First-principles data

Formula, Case, Theory, Remark, Result
Mo(110)/a-Al2O3/Mo(110) stack with 6.2 extra O atoms per nm², Al atom (bonded to 5 O at 1.79 to 2.01 Å and 1 Cl at 2.49 Å; bonded to the added Cl; 3.5 Å into the amorphous Al2O3 from the electrode's outer plane) at interstitial Cl (2.2 Å into the amorphous Al2O3 from the electrode's outer plane) in a stack, r2SCAN ΔSCF, "atoms' shifts narrowly missed their lab check; one small model of the interface; the stack has a lower, rebuilt form; includes a wider rearrangement of the stack; the frozen core made Al's shifts 12% off in test molecules", Al 2p core-level shift (CLS) referenced to the same atom in the defect-free cell -0.19 eV
a-Al2O3 on a-In3GaZn2O8, Al atom (bonded to 5 O at 1.73 to 2.01 Å; 3.6 Å from the defect's centre; 2.1 Å into the amorphous Al2O3 from the interface) at an O vacancy with added S (charge +6; 1.1 Å into the amorphous In3GaZn2O8 from the interface) in a stack, HSE06 ΔSCF, atoms' shifts narrowly missed their lab check; one small model of the interface; includes a wider rearrangement of the stack; an unsure alignment; atoms move off their sites; the passivant doesn't stay bonded at the defect; the frozen core made Al's shifts 12% off in test molecules, Al 2p CLS vs. mean BE inside defect-free a-Al2O3 2.35 eV